Crystal; Symmetry; Case; Functional; Result
TaS₂; R3̄m; at 6 GPa; LDA; calculated bandgap energy 0.00 eV
Hg2Mg3S4Se; R3m; on the lattice of Pb2Mg3S4Se; r2SCAN; "nearest-neighbor distance averaged over all atoms 2.594 Å; mean distance d_avg of the 4 nearest atoms from the Hg site 2.675 Å"